Calculated properties

VMgCaI$_6$ (P312), +2% biaxial strain in the (0001) plane, other dimensions held by r2SCAN+D3(BJ) → maximum spin magnetic moment on a single atom 2.805 μ_B, strain energy 4.929 meV atom⁻¹, average of the two in-plane principal stresses (tension taken as positive) 1.056 GPa
OsHBr$_6$ (C2/m), at 4 GPa by TPSSh → maximum spin magnetic moment on a single atom 1.735 μ_B